1. InMe3 adsorbed on diamond(100)-(2×1), with one H on each dimer atom, coverage 0.99 per nm², intact: r²SCAN+rVV10 net charge of the adsorbed species by Bader partitioning -0.01 e, adsorbate-induced shift of the vacuum level 0.09 eV
2. PH3 on the 2×1 Si(100) surface, each dimer half OH- and half H-terminated, with the OH ends all on one side of the row, coverage 0.85 per nm², intact: r²SCAN+rVV10 net charge of the adsorbed species by Bader partitioning 0.05 e, adsorbate-induced shift of the vacuum level -0.09 eV
3. cyclo[CH2CH2CH2CHCH2CH2CHCH] adsorbed on Ru(0001): rev-vdW-DF2 net charge of the adsorbed species by Bader analysis -0.50 e, ΔWF on adsorption, 1.02 nm² per adsorbate -1.35 eV, ω_max of the adsorbate (harmonic) 2977 cm⁻¹
4. SiMe4 adsorbed on bare amorphous InGaZnO4, coverage 0.86 per nm², intact: r²SCAN+rVV10 (remark: one small patch, and a learned potential made the glass) net charge of the adsorbed species by Bader partitioning 0.09 e, adsorbate-induced shift of the vacuum level -0.81 eV
5. SiH2(NHtBu)2 adsorbed on chlorinated monoclinic HfO2(-111), with 2.3 terminal Cl and 6.9 bridging Cl per nm², coverage 0.76 per nm², intact: r²SCAN+rVV10 net charge of the adsorbed species by Bader partitioning 0.02 e, adsorbate-induced shift of the vacuum level -0.03 eV
6. Cp adsorbed on Ni/Si-terminated NiSi(111) precovered with 13.0 Si per nm², 1.16 nm² cell: rev-vdW-DF2 net charge of the adsorbed species by Bader analysis -1.73 e, ΔΦ_ads -0.34 eV, ω_max of the adsorbate (harmonic) 3106 cm⁻¹
7. Rh(acac)(cod) adsorbed on Rh(111) precovered with 1.3 acac per nm², 1.57 nm² cell, acac: acetylacetonate, cod: 1,5-cyclooctadiene: rev-vdW-DF2 net charge of the adsorbed species by Bader analysis -0.30 e, ΔΦ_ads -0.74 eV, ω_max of the adsorbate (harmonic) 3061 cm⁻¹
8. pyridine adsorbed on α-cristobalite SiO2(101) with 2.4 OSiMe3 and 2.4 OH per nm², coverage 0.61 per nm², intact: r²SCAN+rVV10 (remark: one of several forms of this termination) net charge of the adsorbed species by Bader partitioning 0.07 e, adsorbate-induced shift of the vacuum level -0.54 eV